Compound  Case  Method  Result
aqueous [In(CH3N5)(OH)2(H2O)3]⁺  distorted octahedral, singlet, ligand bound by 1 ring N, protonated at ring N; ligand, in any protonation state: 5-aminotetrazolate  ωB97M-V/SMD//B3LYP-D4 with no outer waters  IAO charge on In 1.57 e; intrinsic atomic orbital charge on the 5-aminotetrazolate ligand 0.22 e; IAO charge per coordinated H2O (avg.) 0.14 e; mean IAO fragment charge per hydroxido ligand -0.61 e; partial charge on the most positive H atom from intrinsic atomic orbital analysis 0.436 e
[In(C2H6O7P2)(OH)(H2O)3] in aqueous solution  octahedral, singlet, ligand bound by 2 phosphoryl O, protonated at alcohol O and phosphoryl O ×2; ligand, in any protonation state: 1-hydroxyethane-1,1-diphosphonate  ωB97M-V/SMD//B3LYP-D4 with no outer waters  IAO charge on In 1.60 e; intrinsic atomic orbital charge on the 1-hydroxyethane-1,1-diphosphonate ligand -1.53 e; partial charge on the hydroxide ligand from intrinsic atomic orbital analysis -0.53 e; IAO charge per coordinated H2O (avg.) 0.15 e; partial charge on the most positive H atom from intrinsic atomic orbital analysis 0.443 e
In(NCS)(H2O)5²⁺ (aq)  octahedral, singlet, ligand bound by 1 N; ligand, in any protonation state: thiocyanate  ωB97M-V/SMD//B3LYP-D4 with no outer waters  IAO charge on In 1.70 e; total IAO charge on coordinated NCS -0.65 e; IAO charge per coordinated H2O (avg.) 0.19 e; partial charge on the most positive H atom from intrinsic atomic orbital analysis 0.447 e
[In(C2H6O7P2)(H2O)4]⁺ cation in water  octahedral, singlet, ligand bound by 2 phosphoryl O, protonated at alcohol O and phosphoryl O ×2; ligand, in any protonation state: 1-hydroxyethane-1,1-diphosphonate  ωB97M-V/SMD//B3LYP-D4 with no outer waters  IAO charge on In 1.65 e; intrinsic atomic orbital charge on the 1-hydroxyethane-1,1-diphosphonate ligand -1.26 e; IAO charge per coordinated H2O (avg.) 0.15 e; partial charge on the most positive H atom from intrinsic atomic orbital analysis 0.448 e
aqueous [In(HCO3)(OH)(H2O)4]⁺  octahedral, singlet, ligand bound by 1 O, protonated at O; ligand, in any protonation state: carbonate  ωB97M-V/SMD//B3LYP-D4 with no outer waters  IAO charge on In 1.65 e; intrinsic atomic orbital charge on the carbonate ligand -0.63 e; partial charge on the hydroxide ligand from intrinsic atomic orbital analysis -0.61 e; IAO charge per coordinated H2O (avg.) 0.15 e; partial charge on the most positive H atom from intrinsic atomic orbital analysis 0.440 e
[In(C6H5O7)(H2O)3] in aqueous solution  octahedral, singlet, ligand bound by 1 alcohol O and 2 carboxyl O, protonated at carboxyl O; ligand, in any protonation state: citrate  ωB97M-V/SMD//B3LYP-D4 with no outer waters  IAO charge on In 1.63 e; intrinsic atomic orbital charge on the citrate ligand -2.18 e; IAO charge per coordinated H2O (avg.) 0.18 e; partial charge on the most positive H atom from intrinsic atomic orbital analysis 0.445 e